Simulation summary

At the r2SCAN level, Zn₂Cu₃Ta [P4/mmm, #123] shows a basal-plane ρe-ph at 300 K of 8.128 micro-ohm cm, a c-axis ρe-ph at 300 K of 17.75 micro-ohm cm, a λep of 0.357 and an electron mean free path (EMFP) at 300 K of 10.17 nm.
According to r2SCAN, Al₃Co₄Si [Im3̄m, #229] has a formation energy per atom of -0.54 eV/atom.
At the r2SCAN level, lead metavanadate [C2/m, #12] shows an atomic volume of 15.3 Å^3/atom.
According to B3LYP, Mg2Zn2SeTe3 [Cm] has a computed VBM–CBM gap of 2.54 eV.
According to LDA, SnRu₂Zr [Fm3̄m, #225] (remark: without LO-TO splitting) has a maximum zone-center phonon frequency (no LO-TO splitting) of 215 1/cm.
At the HSE06 level, stannite copper zinc silicon sulfide shows a computed VBM–CBM gap of 2.55 eV. In experiments on Cu2ZnSiS4 (orthorhombic, wurtzite-derived, Pmn21), the band gap is 2.94 eV.
At the LDA (VWN) level, RuTiGe [P6̄2m, #189] shows an electronic density of states near the Fermi level (within about 0.2 eV) of 0.639 states/eV per atom.
At the LDA level, TaCu₃S₂Te₂ [Cmm2, #35] (remark: doubtful: it includes the strain energy of another functional's geometry) shows a formation energy per atom of -0.36 eV/atom.
At the PBEsol level, Al₃AgSc₃Ge₂ [P6̄2m, #189] shows an electronic density of states near the Fermi level (within about 0.2 eV) of 0.554 states/eV per atom, a Voigt–Reuss–Hill shear modulus of 54.88 GPa, a polycrystalline Young's modulus (Hill) of 138.7 GPa, an elastic stiffness c11 of 155.1 GPa, an elastic stiffness c12 of 69.82 GPa and an elastic stiffness c13 of 64.81 GPa.
According to HSE06, TiV4W [F-43m] (-1% biaxial strain in the (001) plane) has a computed VBM–CBM gap of 0.00 eV.
According to HSE06, AlIn₃N₃As [Cm, #8] has a computed VBM–CBM gap of 0.60 eV.
At the HSE06+D3(BJ) level, Hf3S2Se3Te [P3m1] shows a K0 of 41 GPa.